DFT results

Compound	System	Functional	Remark	Adsorption energy relative to that on the clean surface (positive = destabilized) [eV]
SiH3SiH2 adsorbed on Si-terminated tetragonal MoSi2(112) precovered with 3.6 (Cp) per nm²	lateral cell area: 1.65 nm²	r2SCAN+rVV10//rev-vdW-DF2	the same calculation in rev-vdW-DF2 missed its lab check on clean surfaces; the search may have missed a lower arrangement of the layer; the clean surface's cell may differ in width	1.04